First-principles data

With rev-vdW-DF2, we obtain for the reaction of adsorbed RhCl3 with adsorbed Si to give adsorbed RhCl2 and adsorbed SiCl on Rh(111) pre-covered with 9.9 Si atoms per nm² (1.01 nm² cell) (remark: this method missed its lab check on clean surfaces' barriers; the clean surface's value is doubtful) an energy of the transition state less that on the clean surface, both relative to the gas of -0.47 eV. Calculations on the reaction RuCp2* → Ru(cyclo[CCHCHCHCH])(Cp)* + H* on Ru(0001) precovered with 7.5 CO per nm² (1.59 nm² cell) with RPBE//rev-vdW-DF2 yield an energy of the transition state less that on the clean surface, both relative to the gas of 0.95 eV.